First-principles data

According to PBEsol on HSE06 geometries, arsenic substituting for oxygen in monoclinic zirconia (charge +2, spin 1/2, on the O site with 3 Zr at a mean 2.09 Å, about C1 symmetry, nucleus: Zr with 6 O at 2.05 to 2.21 Å and 1 As at 2.58 Å, 2.58 Å from the atom with the most spin) (remark: this charge is never the stable one; the sign means little, as η is near 1) has a ⁹¹Zr quadrupole coupling constant C$_{Q}$ of 39.4 MHz.